{"compound": "GeAsSe", "space_group": "Pnna, no. 52", "system": "interstitial molybdenum atom (Mo_i)", "method": "HSE", "remark": "this charge state isn't settled", "shortest Mo–Se separation, defect charge +3 [Å]": 2.56, "shortest Mo–Ge separation, defect charge +2 [Å]": 2.57, "shortest Mo–Ge separation, defect charge +1 [Å]": 2.41, "shortest Mo–Ge separation, defect charge 0 [Å]": 2.46, "shortest Mo–Ge separation, defect charge -1 [Å]": 2.43, "shortest Mo–Ge separation, defect charge -4 [Å]": 2.46}
{"compound": "monoclinic diarsenic triselenide", "space_group": "P2_1/c, no. 14", "system": "interstitial molybdenum atom (Mo_i)", "method": "DD-RSH-CAM", "shortest Mo–Se separation, defect charge +3 [Å]": 2.57, "shortest Mo–Se separation, defect charge +2 [Å]": 2.57, "shortest Mo–Se separation, defect charge 0 [Å]": 2.45, "shortest Mo–Se separation, defect charge -1 [Å]": 2.43, "shortest Mo–Se separation, defect charge -2 [Å]": 2.50}